Crystal; Space group; Theory; Clamped-ion permittivity ε∞ computed with the r2SCAN functional
Mg2Te3O8; No. 15; r²SCAN; 3.69
rhombohedral BiAlO3; No. 161; r²SCAN; 5.43
Sc3GaO6; Ia-3; r²SCAN; 4.23
LaHfSbO6; No. 149; r²SCAN; 3.81
CsTbS2; No. 194; r²SCAN; 4.69
zircon-type holmium orthovanadate; -; r²SCAN; 4.00
Ga4SnSb2Te; No. 121; r²SCAN; 16.15
Al2CS; I-42d; r²SCAN; 6.01